Computed values

We ran r2SCAN meta-GGA on hexagonal Sc3CuSiS7 (space group P63) and found that its static dielectric constant is 21.5.